compound & space group & theory & calculated band-gap energy [eV] & measured \\
\hline
cristobalite-type BAsO₄ & - & DD-r²SCANH with spin-orbit coupling & 9.1 & - \\
monoclinic Nb₆Mo₃O₁₈(SeO₃)₄(SeO₄)₂ & C2 & HSE06+D3 & 4.1 & - \\
BaAl4 & I4/mmm & DFT-r2SCAN & 0.0 & - \\
LiZn2AlTe4 & Pnma & DFT-HSE06 & 2.4 & - \\
monoclinic MoO₂Cl₂ & Cc & DFT-HSE06 & 3.2 & - \\
hexagonal LuMo₂CN₂ & P6₃/mmc & DFT-r2SCAN & 0.0 & - \\
tetragonal Mn₃ZnAl₄ & P4/nmm & DFT-r2SCAN & 0.0 & - \\
orthorhombic NaBiO₃ & Cmcm & DFT-HSE06 & 1.9 & NaBiO3 (R-3): band gap 2.6 eV \\
orthorhombic Ba₃P₄ & Fdd2 & DFT-HSE06 & 1.1 & - \\
K3VO4·2H2O & I-42d & DFT-HSE06 & 5.5 & - \\
monoclinic KLiCdO₂ & C2/m & DD-r²SCANH with spin-orbit coupling & 4.0 & - \\
Ru2ZnSi2 & I4/mmm & DFT-r2SCAN & 0.0 & - \\